DFT-r2SCAN predicts that LaCu12Be (Fm-3c) has a La 5d PDOS at E_F (states/eV/La atom) of 0.85, a La 4f PDOS at E_F (states/eV/La atom) of 0.11 and a Cu 3d PDOS at E_F (states/eV/Cu atom) of 0.096.
r2SCAN+rVV10 gives MnTeSe4 (C2/m) a Mn 3d PDOS at E_F (states/eV/Mn atom) of 0.22, a Te 5s PDOS at E_F (states/eV/Te atom) of 0.093, a Te 5p PDOS at E_F (states/eV/Te atom) of 0.030 and a Se 4p PDOS at E_F (states/eV/Se atom) of 0.26.